Na3CeI6 in C2 | r²SCAN+U | average volume per atom 40.7 Å^3/atom
Sr10Cu5WMo4O30 in C2/m, no. 12 | r²SCAN+U | average QTAIM atomic volume of Sr 15.8 Å³ | average QTAIM atomic volume of Cu 8.7 Å³ | average QTAIM atomic volume of W 8.3 Å³ | average QTAIM atomic volume of Mo 8.2 Å³ | average QTAIM atomic volume of O 12.5 Å³
Ca6Te5 in C2/m | r²SCAN+rVV10 | bulk/shear modulus ratio 1.52 | vl 4.13 km/s | transverse sound velocity 2.45 km/s | vm 2.71 km/s | θD 250 K | minimum lattice thermal conductivity 0.48 W/m-K
CaScZrPt2 in I-4m2, no. 119 | DFT-r2SCAN | elastic stiffness C11 137 GPa | elastic stiffness C12 83.2 GPa | elastic stiffness C13 86.7 GPa | elastic stiffness C33 143 GPa | elastic stiffness C44 24.2 GPa | elastic stiffness C66 45.8 GPa
Ba2PdGaAl6 in R-3m, no. 166 | DFT-r2SCAN | worst-axis ρ0λ 32.5 ×10⁻¹⁶ Ω m²
LaY2Ni6 in P6/mmm | DFT-r2SCAN | formation energy per atom -0.31 eV/atom
Hf2ON2 in P1, no. 1 | DFT-r2SCAN | occupation n_5d per Hf atom 1.9 | occupied Hf 5d band center relative to the valence band maximum -3.44 eV | occupation n_2p per O atom 5.0 | occupied O 2p band center relative to the valence band maximum -4.28 eV | occupation n_2p per N atom 4.2 | occupied N 2p band center relative to the valence band maximum -2.27 eV
Ni3Te2 in C2/m, no. 12 | r²SCAN+rVV10 | real dielectric function ε1(633 nm) -1.3 | optical dielectric constant (imaginary part, 633 nm) 10
Li4SnGeO6 in C2, no. 5 | DFT-r2SCAN | energy above hull (E_hull) 11 meV atom⁻¹ | E_coh per atom 4.63 eV/atom | calculated density 4.74 g/cm3 | formation energy E_f calculated with spin–orbit coupling (SOC) -2.084 eV/atom
CsRb2Ag2Cl7 in I4/mmm, no. 139 | r²SCAN+rVV10 | real dielectric function ε1(633 nm) 0.13 | optical dielectric constant (imaginary part, 633 nm) 0.78
C22H28Cd3N2O14P2 in P-1, no. 2 | r²SCAN+rVV10 | energy spacing of the two uppermost valence bands 0.00 eV
Y4P3Se in I4/mmm | DFT-r2SCAN | width of the hyperbolic region 0.00 eV | interband ε2 averaged over 800–2500 nm 0.83
BiVO3 in P2_1/c, no. 14 | r²SCAN+U | average QTAIM atomic volume of Bi 16.5 Å³ | average QTAIM atomic volume of V 7.8 Å³ | average QTAIM atomic volume of O 11.9 Å³
CuGa3 in Immm, no. 71 | DFT-r2SCAN | Im ε_inter at ħω = 3 eV 9.2 | Im ε_inter at ħω = 5 eV 4.2
Y3Co in Pnma, no. 62 | DFT-r2SCAN | largest local spin moment inside an integration sphere 0.99 Bohr magnetons | stabilization energy of the best altermagnetic state over the best competing magnetic state -4.1 meV per magnetic atom
CaAg4Al8Si in P4mm, no. 99 | DFT-r2SCAN | elastic stiffness C11 129 GPa | elastic stiffness C12 53.2 GPa | elastic stiffness C13 72.6 GPa | elastic stiffness C33 125 GPa | elastic stiffness C44 47.1 GPa | elastic stiffness C66 29.5 GPa